First-principles data

Ge5N8Si [F-43m, #216] by PBE0 → computed widest band gap in the vicinity of the Fermi level 3.984 eV, computed energy of the lowest unoccupied state relative to the highest occupied state 3.984 eV
YSc2InN4 [P2/m], neutral Y vacancy, 32-atom cell by GGA-PBEsol (remark: doubtful: the moment doesn't fit the electron count, so bands are partly filled on this k-mesh) → computed widest band gap in the vicinity of the Fermi level 1.229 eV, computed energy of the lowest unoccupied state relative to the highest occupied state 0.000 eV